r²SCAN gives Pd12Au3Bi (P4/mmm) a formation energy of -0.11 eV/atom.

r²SCAN predicts that MnTiP (P-62m) has a formation energy of -1.03 eV/atom.

r²SCAN predicts that K2HoScS4 (P2/m) has a formation energy of -2.10 eV/atom.

r²SCAN gives ZnPt₄Gd₂Si₃ (P-4m2) a formation energy of -1.10 eV/atom.

r²SCAN predicts that Sc4InN2S (P-6m2) has a formation energy of -1.72 eV/atom.

r²SCAN+rVV10 predicts that CsAg2Br2Cl (Cmcm) has a formation energy of -1.03 eV/atom.

r²SCAN gives AlYF₆ (Fm-3m) a formation energy of -4.13 eV/atom.

r²SCAN+rVV10 gives RhRb₂I₂Br₄ (Fmmm) a formation energy of -1.06 eV/atom.